First-principles data

We ran r²SCAN+U+rVV10 on CoPt3O6 in Cmmm, orthorhombic and found that its theoretical density is 11.10 g/cm3 and its formation energy ΔE_cp relative to the most competing phases is -25 meV/atom.
We ran PBEsol on Sc5Pd3 in P6_3/mcm, hexagonal and found that its theoretical density is 5.92 g/cm3, its formation energy ΔE_cp relative to the most competing phases is 31 meV/atom and its DOS(E_F) is 0.90 per eV per atom.
We ran r²SCAN on MgCd2O3 in Cmc2_1, orthorhombic and found that its theoretical density is 5.66 g/cm3, its formation energy ΔE_cp relative to the most competing phases is 85 meV/atom and its cohesive energy is 3.80 eV per atom.
When ordered Cd0.75Zn0.25Se in I-42m, tetragonal is calculated with r²SCAN+rVV10, the theoretical density is 5.57 g/cm3, the formation energy ΔE_cp relative to the most competing phases is 4 meV/atom and the cohesive energy is 2.80 eV per atom.
When Co3O4 in Fd-3m, cubic is calculated with r²SCAN, the theoretical density is 6.14 g/cm3, the formation energy ΔE_cp relative to the most competing phases is -98 meV/atom and the cohesive energy is 5.01 eV per atom. When it is measured, the density is 6.11 g/cm³ (spinel, X-ray density) and the cohesive energy is 3162 kJ/mol (298 K).
We ran r²SCAN on Zr5Al6 in Cmmm and found that its theoretical density is 4.86 g/cm3, its formation energy ΔE_cp relative to the most competing phases is 36 meV/atom, its cohesive energy is 5.07 eV per atom and its DOS(E_F) is 0.39 per eV per atom.
We ran r²SCAN on Y2Co2O7 in Fd-3m, cubic and found that its theoretical density is 5.73 g/cm3, its formation energy ΔE_cp relative to the most competing phases is 21 meV/atom and its cohesive energy is 5.79 eV per atom.
We ran r²SCAN+rVV10 on AgW7Se16 in Cm, monoclinic and found that its theoretical density is 8.67 g/cm3, its formation energy ΔE_cp relative to the most competing phases is 136 meV/atom, its cohesive energy is 4.79 eV per atom and its DOS(E_F) is 0.21 per eV per atom.
When Y12Zr12ON18 in C2/m, monoclinic (no spin) is calculated with r²SCAN, the theoretical density is 6.25 g/cm3, the cohesive energy is 6.57 eV per atom and the DOS(E_F) is 0.368 per eV per atom.
When Np3Ni8Zn in R3m, rhombohedral is calculated with r²SCAN, the theoretical density is 12.11 g/cm3, the formation energy ΔE_cp relative to the most competing phases is 3 meV/atom, the cohesive energy is 4.60 eV per atom and the DOS(E_F) is 0.85 per eV per atom.
We ran r²SCAN on CaGeO3 in P2_1/c, monoclinic and found that its theoretical density is 3.96 g/cm3, its formation energy ΔE_cp relative to the most competing phases is 40 meV/atom and its cohesive energy is 5.39 eV per atom. In experiments on CaGeO3 (perovskite, Pnma), the density is 5.17 g/cm³.
We ran r²SCAN on CuBe2InS4 in I-42m, tetragonal and found that its theoretical density is 3.83 g/cm3, its formation energy ΔE_cp relative to the most competing phases is 53 meV/atom and its cohesive energy is 4.09 eV per atom.